Simulation summary

Task: estimate the HSE06 result for an O vacancy with added Cl near the interface of Al2O3 on cation-terminated In0.5Ga0.5As(001) (0.1 Å into the In0.5Ga0.5As from interface 1, the upper cation-terminated (001) face of In0.5Ga0.5As against Al2O3) (remark: one site in one model; its depth differs with its charge; this method missed its lab check).
Answer: isotropic In-115 hyperfine coupling of the atom with the most spin (charge state 0) 1675.7 MHz

Task: estimate the HSE06 result for an As vacancy near the heterointerface of In0.5Ga0.5As grown pseudomorphically on InP(001) (0.8 Å into the In0.5Ga0.5As from interface 1, at a site bonded to 1 Ga + 3 In) (remark: one site in one model; this method missed its lab check).
Answer: isotropic In-115 hyperfine coupling of the atom with the most spin (charge state -2) 3364.7 MHz